First-principles data

When an O atom (bonded to 4 Zn; 3.34 Å from the defect) at interstitial H (charge -1; as H on metal; nearest metals Zn at 1.6 Å, Zn at 1.7 Å, Zn at 2.7 Å, Zn at 2.8 Å and In at 2.8 Å) in In-Zn-O in the amorphous phase (In:Zn at. ratio 1:5) is calculated with DFT (r2SCAN) (remark: not checked against measurements; a learned potential made the glass; usually not the lowest form at this charge; without the cell's charged background, about 0.2 eV higher per unit of positive charge; with the core hole its sign may differ), the O 1s XPS binding energy shift (initial-state approximation) referenced to the mean of all O sites in the defect-free film is -0.07 eV and the initial-state contribution to the O 1s binding energy shift, referenced to the same atom with no defect present is -0.17 eV. We ran RPBE ΔSCF on r2SCAN+rVV10 geometries on a surface W atom (bonded to H and 10 W, and to C of the adsorbate; level with the adsorbate-free surface's top heavy atom; one of 2 alike) beside the adsorbed product of the step SiMe3* → SiMe2* + Me* (earlier: SiMe3(NMe2) dissociates at its bond to NMe2) on W(110) (clean surface) (surface coverage 0.88 nm⁻²) (remark: its lab check passed, but had no case like this; the product may have lower forms) and found that its Fermi-referenced W 4f7/2 XPS binding energy calibrated to a single measured peak is 31.25 eV and its W 4f7/2 binding energy shift relative to the substrate peak is -0.14 eV. We ran HSE06 on r2SCAN geometries on an In atom (bonded to 5 O; 3.86 Å from the defect) at interstitial H (charge -1; as a hydroxyl; nearest metals Ga at 2.5 Å, In at 2.6 Å, Ga at 2.8 Å, In at 3.2 Å and In at 3.3 Å) in amorphous In-Ga oxide (In:Ga = 1:1) (remark: such values missed their lab check, which had only other elements; a learned potential made the glass; metals trap two of the electrons, and in HSE06 such forms are almost never as stable as charge +1) and found that its C_Q (e²qQ/h) of ¹¹⁵In is 299 MHz. When the reaction Hf(NEtMe)4 → Hf(NEtMe)3* + NEtMe* (Hf(NEtMe)4 = tetrakis(ethylmethylamido)hafnium) on adsorbate-free amorphous Al2O3 (in-plane cell area 1.11 nm²) is calculated with r2SCAN+rVV10 (remark: one patch of a glass that a learned potential made), the d(Hf–O) of the new bond in the product is 2.17 Å and the d(N–Al) of the new bond in the product is 1.95 Å.